Computed values

According to PBEsol, the Sn_In defect in orthorhombic InAsO4 (space group Cmcm, No. 63) (1 in 8) has a ΔE_sub of 0.8 eV. At the MACE-MPA-0 (machine-learned potential) level, the Nb_Zr^{×} defect (site 2 of 2) in trigonal Zr2Ti3NbN6 (space group P3m1, No. 156) (48-atom cell, from the pure elements) shows a formation energy of 1.4 eV.